Simulation summary

KSrPS4 (Pnma)
functional: r2SCAN+rVV10 shifted to the HSE06 gap
onset of direct absorption at 1 per μm: 4.16 eV
calculated onset above band gap: 0.43 eV
onset of direct absorption at 10 per μm: 4.61 eV
direct absorption at 589 nm: 0.00 per μm
efficiency of an ideal solar cell 0.5 μm thick by direct absorption: 0.1 %